First-principles data

According to DFT (r2SCAN), an O atom (bonded to 1 In, 1 Ga and 1 Zn; to 2 In, 1 Ga and 1 Zn without the defect; 2.40 Å from the defect) at an O vacancy holding one H (charge -1; as H on metal; the missing O was bonded to 1 In and 2 Zn; nearest metals Zn at 1.2 Å, In at 1.9 Å, Zn at 2.1 Å, Ga at 3.1 Å and Zn at 3.7 Å) in low-density non-crystalline InGaZnO4 (mass density 5.53 g/cm³) (remark: not checked against measurements; a learned potential made the glass; metals trap two of the electrons, and in HSE06 such forms are almost never as stable as charge +1; includes a lasting rearrangement of the glass; without the cell's charged background, about 0.2 eV higher per unit of positive charge; with the core hole its sign may differ) has an O 1s binding energy shift in the initial-state approximation, relative to the O mean in the pristine film of 0.09 eV and an O 1s binding energy shift in the initial-state approximation, relative to the same atom without the defect of 0.20 eV.